At the optB86b-vdW level, a 5-layer stack of WS2 in AbA BaB CbC BaB AbA stacking (sites lettered from the bottom, anions in capitals) (remark: not checked against measurements; this method probably binds layers somewhat too strongly) shows an interlayer binding energy per unit area per interface of 25.26 meV/Å^2.
At the DFT (LDA) level, a bilayer of GaSe-type Ga2SSe (S-Ga-Ga-Se from the bottom) on GaSe sliding from AbbA BccB to AbbA CaaC stacking (bottom-up stacking notation, uppercase anions, strained into a commensurate 1×1 cell) (remark: not checked against measurements; the LDA lacks long-range dispersion) shows an interlayer binding energy (in AbbA BccB stacking) of 8.84 meV/Å².
At the rev-vdW-DF2 level, monolayer SnS2 on monolayer GaS in parallel alignment, on sliding from AbbA BcA to AbbA CaB registry (bottom-up stacking notation, uppercase anions, strained into a commensurate 1×1 cell) (remark: not checked against measurements; this method probably binds layers somewhat too strongly) shows an interlayer binding energy (in AbbA BcA stacking) of 16.24 meV/Å², a sliding barrier out of AbbA BcA stacking of 15.69 meV per unit cell, a sliding barrier per area (out of AbbA BcA stacking) of 1.371 meV/Å² and a sliding barrier out of AbbA CaB stacking of 12.69 meV per unit cell.
At the r²SCAN+rVV10 level, a ZrSSe/SnS2 van der Waals bilayer sliding from AbC AbC to AbC BcA stacking, upper ZrSSe layer with S facing SnS2, Se facing vacuum and Zr in between (bottom-up stacking notation, uppercase anions, strained into a commensurate 1×1 cell) (remark: not checked against measurements) shows an interlayer binding energy in AbC AbC stacking of 16.40 meV/Å^2, an interlayer slip barrier from AbC AbC stacking of 22.00 meV per unit cell, an areal energy barrier to sliding, leaving the AbC AbC stacking configuration of 1.864 meV/Å^2, a sliding barrier out of AbC BcA stacking of 7.75 meV per unit cell and an interlayer shear strength τs out of AbC AbC stacking of 387 MPa.
According to rev-vdW-DF2, monolayer MgBr2 sliding on monolayer SnSe2 from the antiparallel AbC AcB to the antiparallel AbC BaC configuration (bottom-up stacking notation, uppercase anions, strained into a commensurate 1×1 cell) (remark: not checked against measurements; sensitive to the choice of valence shells) has an Eb in AbC AcB stacking of 13.94 meV/Å^2, an energy barrier for layer sliding, leaving AbC AcB stacking of 12.97 meV per unit cell, a sliding energy barrier per unit area, starting from AbC AcB stacking of 1.018 meV/Å^2, an energy barrier for layer sliding, leaving AbC BaC stacking of 11.66 meV per unit cell and a peak sliding shear stress from the AbC AcB stacking configuration of 225 MPa.
According to r²SCAN+rVV10, a parallel bilayer of CdI2-type PbCl2 sliding from AbC AbC to AbC BcA stacking (stacking sequence read from the bottom up, capital letters denote anions) (remark: not checked against measurements) has an interlayer binding energy (in AbC BcA stacking) of 11.47 meV/Å², a sliding barrier out of AbC BcA stacking of 43.58 meV per unit cell, a sliding barrier per area (out of AbC BcA stacking) of 2.719 meV/Å², an interlayer slip barrier from AbC AbC stacking of 15.25 meV per unit cell and a peak interlayer shear stress (out of AbC BcA stacking) of 518 MPa.
According to optB86b-vdW, AbA/BcB/CaC/AcA-stacked 4-layer MoS2 (stacking sequence read from the bottom up, capital letters denote anions) (remark: not checked against measurements; this method probably binds layers somewhat too strongly) has an interlayer binding energy per unit area per interface of 25.26 meV/Å^2.
At the optB86b-vdW level, a parallel bilayer of CdI2-type ZnCl2 on GaS sliding from AbbA BcA to AbbA CaB stacking (bottom-up stacking notation, uppercase anions, strained into a commensurate 1×1 cell) (remark: not checked against measurements; this method probably binds layers somewhat too strongly) shows an interlayer binding energy (in AbbA BcA stacking) of 17.73 meV/Å², a sliding barrier out of AbbA BcA stacking of 11.44 meV per unit cell, a sliding barrier per area (out of AbbA BcA stacking) of 1.034 meV/Å² and a sliding barrier out of AbbA CaB stacking of 11.01 meV per unit cell.
At the optB86b-vdW level, single-layer MoSe2 on CaC sites between a lower WSe2 layer on AbA sites and an upper WSe2 layer on AcA sites (bottom-up stacking notation, uppercase anions, strained into a commensurate 1×1 cell) (remark: not checked against measurements; sensitive to the choice of valence shells) shows an interlayer binding energy per unit area per interface of 25.11 meV/Å^2.
At the DFT (LDA) level, an Te/Te-interfaced GaSe-type In2SeTe bilayer, atomic planes Se-In-In-Te-Te-In-In-Se from the bottom, sliding AbbA BccB to AbbA CaaC (stacking sequence read from the bottom up, capital letters denote anions) (remark: not checked against measurements; the LDA lacks long-range dispersion) shows an interlayer adhesion energy of 11.01 meV/Å^2.
According to optB86b-vdW, a 3-layer stack of α-In2Se3-type Ga2Se3 (fourfold side down) in AbBcA BaAcB AbBcA stacking (stacking sequence read from the bottom up, capital letters denote anions) (remark: not checked against measurements; rough, as the gap is nearly or fully closed; sensitive to the choice of valence shells) has an interlayer binding energy per unit area per interface of 20.44 meV/Å^2.
At the rev-vdW-DF2 level, a bilayer of GaSe-type Ga2SSe (S-Ga-Ga-Se from the bottom) sliding from AbbA BccB to AbbA CaaC stacking (stacking sequence read from the bottom up, capital letters denote anions) (remark: not checked against measurements; sensitive to the choice of valence shells) shows an interlayer binding energy (in AbbA BccB stacking) of 15.76 meV/Å², a sliding barrier (out of AbbA BccB stacking) of 15.39 meV per unit cell, a sliding barrier per area (out of AbbA BccB stacking) of 1.303 meV/Å², a sliding barrier (out of AbbA CaaC stacking) of 12.05 meV per unit cell and a peak interlayer shear stress (out of AbbA BccB stacking) of 301 MPa.
According to rev-vdW-DF2, a 4-layer stack of WSi2N4 in AbBcBbA BcCaCcB CaAbAaC BcCaCcB stacking (stacking sequence read from the bottom up, capital letters denote anions) (remark: not checked against measurements; this method probably binds layers somewhat too strongly) has an interlayer binding energy per unit area per interface of 23.63 meV/Å^2.
According to rev-vdW-DF2, MoSSe bilayer sliding from AbA BcB to AbA CaC stacking, lower layer Se-Mo-S and upper layer S-Mo-Se from the bottom (biaxial strain ε = +2%, site order: bottom to top, uppercase = anion) (remark: not checked against measurements; sensitive to the choice of valence shells) has an interlayer adhesion energy of 22.51 meV/Å^2, an activation energy for interlayer sliding of 18.87 meV per unit cell, a lateral sliding barrier divided by the in-plane cell area of 2.010 meV/Å^2 and an interlayer shear strength of 535 MPa.
At the optB86b-vdW level, a 5-layer stack of H-MoTe2 in AbA BcB AbA BcB AbA stacking (sites lettered from the bottom, anions in capitals) (remark: not checked against measurements; sensitive to the choice of valence shells) shows an interlayer binding energy per unit area per interface of 24.93 meV/Å^2.
At the r²SCAN+rVV10 level, a bilayer of GaSe-type Ga2SSe (Se-Ga-Ga-S from the bottom) on ZrS2 sliding from AbC AbbA to AbC BccB stacking (bottom-up stacking notation, uppercase anions, strained into a commensurate 1×1 cell) (remark: not checked against measurements) shows an interlayer binding energy (in AbC AbbA stacking) of 16.45 meV/Å², a ΔE_slide out of AbC AbbA stacking of 18.89 meV per unit cell, an areal sliding barrier from AbC AbbA stacking of 1.620 meV/Å^2 and a sliding barrier out of AbC BccB stacking of 7.45 meV per unit cell.
At the rev-vdW-DF2 level, a ZrSSe (Se-Zr-S from the bottom) on PtSe2 bilayer sliding from AbC AcB to AbC BaC stacking (bottom-up stacking notation, uppercase anions, strained into a commensurate 1×1 cell) (remark: not checked against measurements; sensitive to the choice of valence shells) shows an Eb in AbC BaC stacking of 20.38 meV/Å^2, an energy barrier for layer sliding, leaving AbC BaC stacking of 26.85 meV per unit cell, a sliding energy barrier per unit area, starting from AbC BaC stacking of 2.249 meV/Å^2, an energy barrier for layer sliding, leaving AbC AcB stacking of 9.84 meV per unit cell and a peak sliding shear stress from the AbC BaC stacking configuration of 454 MPa.
At the optB86b-vdW level, an antiparallel bilayer of MgCl2 on PtSe2 sliding from AbC AcB to AbC BaC stacking (sites lettered from the bottom, anions in capitals, strained to a common lattice) (remark: not checked against measurements; sensitive to the choice of valence shells) shows an Eb in AbC BaC stacking of 16.82 meV/Å^2, an energy barrier for layer sliding, leaving AbC BaC stacking of 12.49 meV per unit cell, a sliding energy barrier per unit area, starting from AbC BaC stacking of 1.065 meV/Å^2, an energy barrier for layer sliding, leaving AbC AcB stacking of 11.21 meV per unit cell and a peak sliding shear stress from the AbC BaC stacking configuration of 245 MPa.
According to rev-vdW-DF2, a 3-layer stack of MoSi2N4 in AbBcBbA BcCaCcB CaAbAaC stacking (stacking sequence read from the bottom up, capital letters denote anions) (remark: not checked against measurements; this method probably binds layers somewhat too strongly) has an interlayer binding energy per unit area per interface of 22.91 meV/Å^2.
At the rev-vdW-DF2 level, 3L GaS (AbbA/BccB/CbbC) (stacking sequence read from the bottom up, capital letters denote anions) (remark: not checked against measurements; this method probably binds layers somewhat too strongly) shows an interlayer binding energy per unit area per interface of 15.81 meV/Å^2.
According to optB86b-vdW, monolayer PtS2 supported by a polar CuBiP2S6 monolayer (cells: √3×√3 on 1×1, rotation: 30°, strained to fit: polar layer, its dipole: toward PtS2, its contact side: with Cu) (remark: not checked against measurements; this method probably binds layers somewhat too strongly) has an interlayer adhesion energy of 22.44 meV/Å^2.
At the optB86b-vdW level, a 5-layer stack of BN in Ab Ca Ac Ca Ab stacking (sites lettered from the bottom, anions in capitals) (remark: not checked against measurements; this method probably binds layers somewhat too strongly) shows an interlayer binding energy per unit area per interface of 25.47 meV/Å^2.
At the DFT (LDA) level, a bilayer of HfSSe (S-Hf-Se from the bottom) on GaSe sliding from AbbA BaC to AbbA CbA stacking (bottom-up stacking notation, uppercase anions, strained into a commensurate 1×1 cell) (remark: not checked against measurements; the LDA lacks long-range dispersion) shows an interlayer binding energy (in AbbA CbA stacking) of 10.58 meV/Å².
At the rev-vdW-DF2 level, 6-layer WSe2 (stacking AbA/CaC/AbA/CaC/AbA/BcB) (stacking sequence read from the bottom up, capital letters denote anions) (remark: not checked against measurements; sensitive to the choice of valence shells) shows an interlayer binding energy per unit area per interface of 22.49 meV/Å^2.
At the DFT (LDA) level, a bilayer of SnSSe (Se-Sn-S from the bottom) on SnSe2 sliding from AbC AbC to AbC BcA stacking (sites lettered from the bottom, anions in capitals, strained to a common lattice) (remark: not checked against measurements; the LDA lacks long-range dispersion) shows an interlayer binding energy in AbC AbC stacking of 13.13 meV/Å^2.
According to r²SCAN+rVV10, the bilayer of one GaSe-type InS layer on one polar α-In2Se3-type In2S3 layer (commensurate 1×1-on-1×1 stacking, mismatch taken up by the polar layer, P pointing into the GaSe-type InS placed on the fourfold-coordinated face) (remark: not checked against measurements) has an interlayer adhesion energy of 15.00 meV/Å^2, a vdW gap d_vdW (atomic plane to atomic plane) of 3.010 Å, an electrostatic potential step ΔV (upper minus lower vacuum) of 1.634 V and an electron transfer from the polar layer to GaSe-type InS of 0.28 ×10¹² cm⁻².
At the optB86b-vdW level, a bilayer of PtSSe (S-Pt-Se from the bottom) sliding from AbC AbC to AbC BcA stacking (stacking sequence read from the bottom up, capital letters denote anions) (remark: not checked against measurements; sensitive to the choice of valence shells) shows an interlayer binding energy in AbC AbC stacking of 26.03 meV/Å^2, an interlayer slip barrier from AbC AbC stacking of 57.16 meV per unit cell, an areal energy barrier to sliding, leaving the AbC AbC stacking configuration of 5.023 meV/Å^2, a sliding barrier out of AbC BcA stacking of 8.01 meV per unit cell and an interlayer shear strength τs out of AbC AbC stacking of 1155 MPa.
According to DFT (LDA), a PtSSe (S-Pt-Se from the bottom) on SnS2 bilayer sliding from AbC AcB to AbC BaC stacking (bottom-up stacking notation, uppercase anions, strained into a commensurate 1×1 cell) (remark: not checked against measurements; the LDA lacks long-range dispersion) has an Eb in AbC BaC stacking of 12.79 meV/Å^2.
At the DFT (LDA) level, a bilayer of SnSSe (S-Sn-Se from the bottom) on GaSe sliding from AbbA BaC to AbbA CbA stacking (bottom-up stacking notation, uppercase anions, strained into a commensurate 1×1 cell) (remark: not checked against measurements; the LDA lacks long-range dispersion) shows an interlayer binding energy (in AbbA CbA stacking) of 10.78 meV/Å².
According to rev-vdW-DF2, a parallel bilayer of boron phosphide sliding from Ab Bc to Ab Ca stacking (stacking sequence read from the bottom up, capital letters denote anions) (remark: not checked against measurements; this method probably binds layers somewhat too strongly) has an interlayer adhesion energy of 19.56 meV/Å^2, an activation energy for interlayer sliding of 10.54 meV per unit cell and a lateral sliding barrier divided by the in-plane cell area of 1.181 meV/Å^2.
At the rev-vdW-DF2 level, a SnSSe/HfSe2 van der Waals bilayer sliding from AbC AbC to AbC BcA stacking, upper SnSSe layer with S facing HfSe2, Se facing vacuum and Sn in between (bottom-up stacking notation, uppercase anions, strained into a commensurate 1×1 cell) (remark: not checked against measurements; sensitive to the choice of valence shells) shows an interlayer binding energy in AbC AbC stacking of 18.93 meV/Å^2, an interlayer slip barrier from AbC AbC stacking of 31.28 meV per unit cell, an areal energy barrier to sliding, leaving the AbC AbC stacking configuration of 2.574 meV/Å^2, a sliding barrier out of AbC BcA stacking of 6.97 meV per unit cell and an interlayer shear strength τs out of AbC AbC stacking of 500 MPa.
According to r²SCAN+rVV10, a bilayer of GaSe-type GaInS2 (S-In-Ga-S from the bottom) on HfSe2 sliding from AbC AbbA to AbC BccB stacking (bottom-up stacking notation, uppercase anions, strained into a commensurate 1×1 cell) (remark: not checked against measurements) has an interlayer binding energy (in AbC AbbA stacking) of 16.36 meV/Å², a ΔE_slide out of AbC AbbA stacking of 19.19 meV per unit cell, an areal sliding barrier from AbC AbbA stacking of 1.594 meV/Å^2 and a sliding barrier out of AbC BccB stacking of 9.26 meV per unit cell.